First-principles data

With r2SCAN+rVV10//rev-vdW-DF2, we obtain for the reaction Co(Me-amd)2(g) → Co(s) + 2 CH3NCNCH3(g) + C2H4(g) + H2(g) (Me-amd: N,N'-dimethylacetamidinate) (remark: this method missed its lab check, putting depositions too far uphill) a ΔrG at 200 °C, pi = 1 bar for every gas of 0.29 eV and a ΔrG at 300 °C, pi = 1 bar for every gas of -0.16 eV.
With HSE06 on r2SCAN geometries, we obtain for Nb_Mg-doped MgZnO2 (Pmc21) at 12.5% site fraction, 2.6×10²¹ Nb/cm³ (atomically ordered alloy, neutral dopants on a regular lattice, r2SCAN cell of the dopant-free crystal, SOC off) (remark: this method missed its lab check) a rigid-band optical effective mass of the undoped host along the a axis at the same electron density of 0.567 m_e, a rigid-band optical effective mass of the undoped host along the b axis at the same electron density of 0.584 m_e and a rigid-band optical mass m*_opt along c of the undoped crystal at matched electron density of 0.574 m_e.
Calculations on splitting of Ru(PF3)5* into Ru(PF3)4* and PF3* on the (0001) face of ruthenium with preadsorbed hydrogen at 7.5 × 10¹⁴ cm⁻² (surface cell area 1.59 nm²) with harmonic transition-state theory on RPBE//rev-vdW-DF2 (remark: the barrier may be too high, as the path starts above the reactants' lowest state; no saddle was found on the path; may be too fast, as any rise to the separated fragments isn't counted; the reactant is unbound in this method, so this means little) yield a log10 of the forward rate constant in s⁻¹ at 200 °C of -15.6, a log10 of the forward rate constant in s⁻¹ at 300 °C of -10.8 and a log10 of the forward rate constant in s⁻¹ at 400 °C of -7.5.
With r2SCAN, we obtain for HfN (Fm-3m) (sheared along [1-10] on (110), cell otherwise free to relax) (remark: not checked against measurements; approximate; only a few wavevectors were tested) an ideal strength (true stress, limited by phonon instability) of 23.5 GPa and a critical engineering shear strain γc for the first lattice instability of 10.4 %.
Calculations on Ni(tmeda) adsorbed on Ni/Si-terminated NiSi(010) (axes b < a < c) (tmeda: tetramethylethylenediamine) with RPBE//rev-vdW-DF2 (remark: the same calculation in rev-vdW-DF2 missed its lab check) yield a formation energy relative to Ni(s), CH4(g), NH3(g) and H2(g) of 6.68 eV.
Calculations on an O atom (neighbours Ga at 1.90 Å (which has 4 O), Ga at 1.90 Å (4 O), Zn at 2.00 Å (4 O), Zn at 2.15 Å (4 O)) in a-InGaZnO (In:Ga:Zn = 2:3:1) (quenched structure 8, no defects) with r2SCAN (remark: not checked against measurements; a learned potential made the glass) yield an O 1s XPS binding energy shift (initial-state approximation) referenced to the mean of all O sites in the defect-free film of 0.87 eV.
Calculations on the reaction Cu(P(CH3)3)(acac)* → Cu(CH3C(O)CHC(CH2)O)(P(CH3)3)* + H* on Cu(111) (acac: acetylacetonate) with RPBE//rev-vdW-DF2 (remark: the reactant is unbound in this method, so this means little) yield an Ea from the adsorbed reactant of 1.40 eV.
With RPBE//rev-vdW-DF2, we obtain for the formation of SiN(CH3)2* and Cl* from adsorbed SiClN(CH3)2 on (010)-oriented ScSi with Sc/Si surface termination (Miller indices for c < a < b) (remark: not checked against measurements) a ΔE of reaction with adsorbates at infinite separation of -1.57 eV.
Calculations on CH3CH2O adsorbed on the Ir(111) surface precovered with 7.8 × 10^14 CO/cm² (surface cell area 1.03 nm²) with optB88-vdW//rev-vdW-DF2 (remark: the same calculation in rev-vdW-DF2 missed its lab check on clean surfaces) yield a ΔEf (vs. CH4(g), H2O(g), H2(g)) of 1.57 eV and a ΔE_ads relative to the clean surface (positive = weaker adsorption) of 0.17 eV.
Calculations on an O atom (neighbours Zn at 2.01 Å (which has 4 O), Zn at 2.10 Å (4 O), In at 2.13 Å (4 O), In at 2.28 Å (6 O); 2.85 Å from the defect) at an O vacancy (charge 0; the missing O was bonded to 1 In, 1 Ga and 2 Zn; nearest metals Ga at 1.6 Å, Zn at 1.8 Å, In at 2.2 Å, Zn at 2.6 Å and Ga at 3.5 Å) in low-density amorphous structure of InGaZnO4 at 5.53 grams per cubic centimetre (1 eV broadening, energies calibrated against the measured ZnO peak) with r2SCAN with a full core hole (remark: such values missed their lab check; a learned potential made the glass) yield an oxygen K-edge XAS onset (0.25 Mb cross-section threshold) of 531.48 eV, an O K-edge XAS intensity-weighted average energy (IWAE, 528–548 eV) of 538.03 eV, an energy position of peak 1 of 4 in the O K-edge X-ray absorption near-edge structure of 532.6 eV, an energy of the 2nd of 4 maxima in the oxygen K-edge X-ray absorption spectrum of 534.5 eV, an E_peak (O K-edge absorption, peak 3 of 4) of 538.2 eV and an O K-edge XANES peak energy (peak 4 of 4) of 542.0 eV.
Calculations on a near-interfacial H_i defect in a heterostructure of a-Al2O3 on bixbyite In2O3(001) (0.4 Å deep in the amorphous Al2O3 measured from interface #2, number of bonds: 1 to O for charge +1 e, 1 to In for charge -1 e) with TASK (remark: one site in one model; shallow levels aren't counted) yield a stable charge state across the band gap of bixbyite In2O3 of 1 e.
With HSE06 on r2SCAN geometries, we obtain for an O atom (bonded to 4 In at 2.12 to 2.28 Å) (the higher in coupling of 2 such) in amorphous-phase In2O3 (quenched structure 7, no defects) (remark: such values missed their lab check; a learned potential made the glass) a NQCC C_Q for ¹⁷O of 2.33 MHz.
Calculations on Ga_Mo in free-standing monolayer 2H-MoTe2 with HSE06 (remark: a lower bound, as the guest's own compounds aren't counted; not checked against measurements) yield an uncharged-defect formation energy (Mo-rich, μ_Ga from solid Ga) of 3.04 eV and an uncharged-defect formation energy (Te-rich, μ_Ga from solid Ga) of 2.04 eV.
With HISS, we obtain for V_O-V_Hf in baddeleyite-type HfO2 (O site, CN = 3 (Hf), d_avg = 2.08 Å, M = 1 μB (q = +1), 0 μB (q = 0)) (remark: this method missed its lab check) a (0/+) level relative to the valence band maximum of 1.95 eV and a (0/+) level's depth below the conduction band minimum of 4.63 eV.
With r2SCAN, we obtain for O_C-N_C in 4H-SiC (4H stacking, Q = -1 e, at C positions with 4-fold (1.89 Å) and 4-fold (1.88–1.90 Å) Si coordination) (remark: such values missed their lab check) a C 1s XPS binding energy shift from the pristine host (initial-state approximation, one atom 2.6 Å away from the defect center) of -0.67 eV, a C 1s XPS binding energy shift from the pristine host (initial-state approximation, one atom 2.8 Å away from the defect center) of -0.62 eV, a C 1s XPS binding energy shift from the pristine host (initial-state approximation, one atom 3.3 Å away from the defect center) of -0.38 eV, a C 1s XPS binding energy shift from the pristine host (initial-state approximation, one atom 4.0 Å away from the defect center) of -0.44 eV, a C 1s XPS binding energy shift from the pristine host (initial-state approximation, one atom 4.1 Å away from the defect center) of -0.59 eV and a C 1s XPS binding energy shift from the pristine host (initial-state approximation, one atom 4.2 Å away from the defect center) of -0.38 eV.
With r2SCAN, we obtain for an additional gallium atom in the amorphous WSi2 matrix (geometry-optimized from the largest cavities, site average) (remark: not checked against measurements; a learned potential made the glass) an E_sol (ref. bulk Ga) of 0.59 eV.
With RPBE//rev-vdW-DF2, we obtain for Mo((CH3)3CN)2Cl2 adsorbed on Mo(110) precovered with 5.7 CH3 per nm² (surface cell area 1.75 nm²) (remark: the same calculation in rev-vdW-DF2 missed its lab check on clean surfaces; a ligand has nearly left the adsorbed molecule) an energy of adsorption (negative = exothermic) of 1.44 eV.
Calculations on an adatom of boron on the PtSi(011) surface terminated by silicon atoms (in the b < a < c setting, B surface density 1.3 atoms/nm², global-minimum site) with RPBE on rescaled rev-vdW-DF2 geometries (remark: the same calculation in rev-vdW-DF2 missed its lab check on pure metals; metastable, as a structure with a displaced host atom lies lower) yield an E_ads(B) vs. BH3(g) − 3/2 H2(g) (exothermic if < 0) of 0.54 eV.
Calculations on a free-standing (001) film of 6 cation layers cut from monoclinic (P21/c) Hf0.5Zr0.5O2 (Hf and Zr in alternate planes, 2×1 cell, bare, doped with 1 Zn for Hf and 1 O vacancy per 53 Å² cell, dopants in the second cation layer at the face with the lower vacuum level before doping) with r2SCAN+rVV10 (remark: not checked against measurements) yield a site-averaged zinc effective coordination number of 3.9, an average bond length d_avg at the Zn site of 1.958 Å, a ⟨q_Bader⟩ of Zn of 1.33 e, a min. V_O–Zn spacing of 2.93 Å and a mean bond-vector change far from the dopant atoms of 0.05 Å.
Calculations on a slab model of the orthorhombic Pca21 Hf0.5Zr0.5O2 (011) surface (free-standing, 8 cation layers) (Ps along c, interleaved Hf and Zr atomic layers, nothing adsorbed) with r2SCAN+rVV10 (remark: not checked against measurements; it may have no barrier to the lower form; only metastable) yield an interlayer separation Δz between cation planes 7 and 8 (plane 1 at the positive polar surface) of 1.448 Å.
Calculations on CH3CCHCCH2_ads → CH3CCHCCH_ads + H_ads on aluminum-terminated NiAl(100) with r2SCAN+rVV10//rev-vdW-DF2 (remark: the same calculation in rev-vdW-DF2 missed its lab check) yield an Ea from the adsorbed reactant of 1.11 eV.
Calculations on a Cl atom (bonded to Ga of the surface) of reacted SiH2Cl2 (split into SiH2 (on O) and 2 × Cl (on Ga)) on clean (010) surface of β-Ga2O3 (coverage = 0.73/nm2) with r2SCAN ΔSCF on r2SCAN+rVV10 geometries (remark: not checked against measurements; the surface is metastable, as it has a lower form; other products may be lower) yield an EB(Cl 2p3/2) − EB(Cl 2p3/2, Cl bonded to Si in SiH2Cl2 gas) of -1.99 eV, an initial-state contribution to the Cl 2p3/2 core-level shift relative to Cl bonded to Si in gas-phase SiH2Cl2 of -0.53 eV and a final-state contribution to the Cl 2p3/2 core-level shift relative to Cl bonded to Si in gas-phase SiH2Cl2 of -1.46 eV.
With r2SCAN+rVV10, we obtain for Mo_1 on clean InAs(110) (remark: this method missed its lab check on metal adatoms; the adatom is metastable, as it's lower once it enters or rearranges the surface; it lies within the top layers, so is no ordinary adatom; functionals disagree on its spin) an adsorption energy relative to the free atom (negative = bound) of -2.481 eV.
With r2SCAN, we obtain for a Zn atom (bonded to 5 O and 1 H; to 5 O without the defect; 2.05 Å from the defect) at an O vacancy with one H 2.4 Å away (charge -1; as H on metal; the missing O was bonded to 4 Zn; the metals nearest to the vacant site are Zn at 1.6 Å, Zn at 1.6 Å, Zn at 1.8 Å, Zn at 2.3 Å and Zn at 3.2 Å) in a-GaZnO (Ga:Zn = 1:5) (remark: not checked against measurements; a learned potential made the glass; the structure isn't a minimum in HSE06; it may ionize in a larger cell; metals trap two of the electrons, and in HSE06 such forms are almost never as stable as charge +1; without the cell's charged background, about 0.2 eV higher per unit of positive charge; with the core hole its sign may differ) a Zn 1s XPS binding energy shift (initial-state approximation) referenced to the mean of all Zn sites in the defect-free film of 0.17 eV and an initial-state Zn 1s core-level binding energy shift relative to the same atom in the defect-free structure of 0.06 eV.